Computed values

[r2SCAN meta-GGA] amorphous InGaZnO4, O atom (bonded to 2 Ga and 1 Zn; 3.10 Å from the defect) at interstitial H (charge -1; as a hydroxyl; nearest metals Ga at 2.5 Å, Ga at 2.7 Å, In at 2.8 Å, Ga at 3.2 Å and Zn at 3.2 Å) (remark: such values missed their lab check; a learned potential made the glass; it may ionize in a larger cell; metals trap two of the electrons, and in HSE06 such forms are almost never as stable as charge +1; includes a lasting rearrangement of the glass): C_Q(¹⁷O) = 4.67 MHz, quadrupole asymmetry parameter η = 0.28
[LAK on r²SCAN geometries] amorphous In-Ga-Zn oxide (In:Ga:Zn = 3:1:2), O atom (bonded to 1 In, 1 Ga and 1 Zn at 1.94 to 2.16 Å), defect-free, quenched sample 2 (remark: such values missed their lab check; a learned potential made the glass): C_Q(¹⁷O) = -3.78 MHz